At the r²SCAN ΔSCF on HSE06 geometries level, a Si atom (bonded to 2 N at 1.80 to 1.88 Å and 2 Si at 2.40 to 2.51 Å; 1.6 Å from the defect's centre; 1.5 Å into the amorphous Si4O5N2 from the interface) at an N vacancy (charge 0; spin moment 1 μB; 1.6 Å into the amorphous Si4O5N2 from the interface) in a stack of Si₄O₅N₂/Si(001) interface (remark: atoms' shifts narrowly missed their lab check; one small model of the interface; the mean of any spin-split line; the carrier is trapped on other atoms nearby; the frozen core made Si's shifts 12% too large in test molecules; includes this model's interface dipole) shows a Si 2p CLS vs. the average BE inside defect-free Si of 2.27 eV.
At the HSE06 ΔSCF level, a Si atom (bonded to 3 O at 1.61 to 1.65 Å and 1 Si at 2.41 Å; 1.3 Å from the defect's centre; 3.6 Å into the amorphous SiO2 from the interface at the Si face (0001) of 4H-SiC) at an O vacancy (charge 0; 2.7 Å into the amorphous SiO2 from the interface at the Si face (0001) of 4H-SiC) in a stack of 4H-SiC/SiO₂ heterostructure formed on the polar faces (remark: atoms' shifts narrowly missed their lab check; one small model of the interface; the frozen core made Si's shifts 12% too large in test molecules; includes this model's interface dipole) shows a ΔEB(Si 2p) relative to the mean EB inside the 4H-SiC without the defect of 1.47 eV.
At the r²SCAN ΔSCF on HSE06 geometries level, a Si atom (bonded to 4 O at 1.58 to 1.76 Å; 2.4 Å from the defect's centre; 6.0 Å into the amorphous SiO2 from the other interface) at interstitial H (charge +1; 4.9 Å into the amorphous SiO2 from the interface) in a stack of SiO₂/Si₀.₇₅Ge₀.₂₅(110) strained to Si (remark: atoms' shifts narrowly missed their lab check; one small model of the interface; a final state kept from drawing electrons into an empty level; the frozen core made Si's shifts 12% too large in test molecules; includes this model's interface dipole) shows a Si 2p CLS vs. the mean BE in the defect-free Si₀.₇₅Ge₀.₂₅ interior of 5.83 eV.
According to HSE06 ΔSCF, a Si atom (bonded to 3 O at 1.61 to 1.62 Å and 1 Cl at 2.03 Å; bonded to the added Cl; 3.7 Å into the amorphous SiO2 from the interface) at an O dangling bond (backed by one Si) with Cl in place of the O (charge 0; 5.5 Å into the amorphous SiO2 from the interface) in a stack of SiO2 on Si(001) (model 3) (remark: atoms' shifts narrowly missed their lab check; one small model of the interface; the frozen core made Si's shifts 12% too large in test molecules; includes this model's interface dipole) has a Si 2p CLS vs. the average BE inside defect-free Si of 4.19 eV.
At the HSE06 ΔSCF on r²SCAN geometries level, the complex formed by Y replacing Ge and Si replacing Ge (Y_{Ge}–Si_{Ge}) in quartz-type GeO₂ (charge -1, atom: Si with 4 O at 1.58 to 1.65 Å, part of the defect) (remark: such values missed their lab check; the frozen core may make Si's shifts 10 to 20% too large) shows a Si 2p BE shift referenced to the silicon-on-germanium defect with charge 0 of -1.21 eV.
At the HSE06 ΔSCF level, a Si atom (bonded to 3 O at 1.62 to 1.68 Å and 1 Si at 2.48 Å; 1.3 Å from the defect's centre; 3.9 Å into the amorphous SiO2 from the interface) at an O vacancy (charge 0; 5.1 Å into the amorphous SiO2 from the interface) in a stack of layer of SiO₂ on top of Si₃N₄ (remark: atoms' shifts narrowly missed their lab check; one small model of the interface; the frozen core made Si's shifts 12% too large in test molecules) shows a Si 2p BE shift vs. the same atom without the defect of -0.59 eV.
According to HSE06 ΔSCF on r²SCAN geometries, the complex formed by a vacant P site and Si replacing In (Va_{P}–Si_{In}) in zinc-blende InP (charge 0, atom: Si with 3 P at 2.34 to 2.35 Å, part of the defect) (remark: such values missed their lab check; one k-point can split like atoms by about 0.3 eV; the frozen core may make Si's shifts 10 to 20% too large) has a Si 2p BE shift referenced to the silicon-on-indium defect with charge +1 of -1.68 eV.
According to PBEsol ΔSCF on HSE06 geometries, a Si atom (bonded to 3 Si at 2.33 to 2.38 Å; 2.3 Å from the defect's centre; 2.6 Å into the Si from the interface) at interstitial H (charge -1; 1.0 Å into the Si from the interface) in a stack of Si3N4 on Si(001) (remark: atoms' shifts narrowly missed their lab check; one small model of the interface; the frozen core made Si's shifts 12% too large in test molecules) has a Si 2p CLS vs. the average BE inside defect-free Si of -1.04 eV, an initial-state Si 2p CLS vs. the mean line of the defect-free Si interior of -0.92 eV and a final-state contribution to the Si 2p core-level shift relative to the mean line inside defect-free Si of -0.12 eV.
At the HSE06 ΔSCF level, a Si atom (bonded to 1 H at 1.47 Å and 3 O at 1.62 to 1.63 Å; bonded to the added H; 2.6 Å into the amorphous SiO2 from the interface) at interstitial H (charge -1; 3.8 Å into the amorphous SiO2 from the interface) in a stack of a-Al₂O₃ on a-SiO₂ (remark: atoms' shifts narrowly missed their lab check; one small model of the interface; atoms move off their sites; the frozen core made Si's shifts 12% too large in test molecules) shows a Si 2p BE shift vs. the same atom without the defect of -1.52 eV.
According to PBEsol ΔSCF on HSE06 geometries, a Si atom (bonded to 1 O at 1.61 Å and 3 Si at 2.33 to 2.35 Å; bonded to the added O; 7.5 Å into the Si from the Si/SiO2 interface at the channel's upper face) at interstitial O (charge 0; 6.5 Å into the Si from the Si/SiO2 interface at the channel's upper face) in a stack of film of HfO₂ on SiO₂-covered Si(001) (remark: atoms' shifts narrowly missed their lab check; one small model of the interface; the frozen core made Si's shifts 12% too large in test molecules) has a Si 2p BE shift vs. the same atom without the defect of 0.49 eV, a Si 2p chemical shift due to initial-state effects, relative to the same atom in the defect-free system of 0.20 eV and a Si 2p ΔBE, final-state part (with defect minus without, same atom) of 0.29 eV.
According to PBEsol ΔSCF on HSE06 geometries, a Si atom (bonded to 4 O at 1.60 to 1.63 Å; 2.9 Å from the defect's centre; 4.3 Å into the amorphous SiO2 from the interface) at an O vacancy (charge +2; 1.9 Å into the amorphous SiO2 from the interface) in a stack of orthorhombic Hf0.5Zr0.5O2(100) on amorphous SiO2 (remark: atoms' shifts narrowly missed their lab check; one small model of the interface; the alloy is an ordered stand-in; includes a wider rearrangement of the stack; atoms move off their sites; the defect has rebonded away from its first site; the frozen core made Si's shifts 12% too large in test molecules) has a Si 2p BE shift vs. the same atom without the defect of 0.52 eV, a Si 2p chemical shift due to initial-state effects, relative to the same atom in the defect-free system of 0.46 eV and a Si 2p ΔBE, final-state part (with defect minus without, same atom) of 0.06 eV.
At the PBEsol ΔSCF on r²SCAN geometries level, Si on C's site next to vanadium (V, which isn't a vacancy) on Si's site in 4H-SiC [P63mc] (4H polytype, charge +1, on the C site with 4 Si at 1.89 Å and the Si site with 4 C at 1.88 to 1.89 Å, atom: Si with 3 Si at 2.20 Å and 1 V at 2.29 Å, part of the defect) (remark: such values missed their lab check; the frozen core may make Si's shifts 10 to 20% too large) shows a Si 2p core-level binding energy shift relative to the average over Si sites in the perfect crystal of -2.20 eV.
At the r²SCAN ΔSCF on HSE06 geometries level, a Si atom (bonded to 1 H at 1.47 Å, 2 O at 1.62 to 1.76 Å and 1 Si at 2.31 Å; bonded to the added H; 0.2 Å into the Si0.5Ge0.5 from the interface) at interstitial H (charge +1; 0.4 Å into the amorphous SiO2 from the interface) in a stack of SiO₂/Si₀.₅Ge₀.₅(001) strained to Si (remark: atoms' shifts narrowly missed their lab check; one small model of the interface; the alloy is an ordered stand-in; includes a wider rearrangement of the stack; the frozen core made Si's shifts 12% too large in test molecules) shows a Si 2p CLS vs. the mean BE in the defect-free Si₀.₅Ge₀.₅ interior of 2.76 eV.
At the PBEsol ΔSCF on HSE06 geometries level, a Si atom (bonded to 1 F at 1.60 Å, 1 O at 1.65 Å and 2 Si at 2.31 to 2.33 Å; bonded to the added F; 0.8 Å into the Si from the interface) at a Si dangling bond (backed by two Si and one O) with added F (charge 0; 0.2 Å into the Si from the interface) in a stack of Al₂O₃/Si(001) interface (remark: atoms' shifts narrowly missed their lab check; one small model of the interface; the frozen core made Si's shifts 12% too large in test molecules) shows a Si 2p CLS vs. the average BE inside defect-free Si of 1.65 eV, an initial-state Si 2p CLS vs. the mean line of the defect-free Si interior of 0.97 eV and a final-state contribution to the Si 2p core-level shift relative to the mean line inside defect-free Si of 0.68 eV.
At the HSE06 ΔSCF level, a Si atom (bonded to 1 H at 1.48 Å and 3 Si at 2.32 to 2.35 Å; bonded to the added H; 4.7 Å into the Si0.75Ge0.25 from the Si0.75Ge0.25/SiO2 interface at the channel's upper face) at N on Si's site with added H (charge 0; 3.2 Å into the Si0.75Ge0.25 from the Si0.75Ge0.25/SiO2 interface at the channel's upper face) in a stack of HfO₂ with an interfacial layer of SiO₂ on Si₀.₇₅Ge₀.₂₅(001) strained to match silicon (remark: atoms' shifts narrowly missed their lab check; one small model of the interface; the alloy is an ordered stand-in; the frozen core made Si's shifts 12% too large in test molecules) shows a Si 2p BE shift vs. the same atom without the defect of -0.34 eV.
According to PBEsol ΔSCF on r²SCAN geometries, the complex formed by Si replacing B and Si replacing B (Si_{B}–Si_{B}) in B1 N1 [No. 216] (charge 0, atom: Si with 4 N at 1.71 to 1.81 Å and 1 Si at 2.18 Å, part of the defect) (remark: such values missed their lab check; the frozen core may make Si's shifts 10 to 20% too large) has a Si 2p BE shift referenced to the silicon-on-boron defect with charge +1 of -2.23 eV.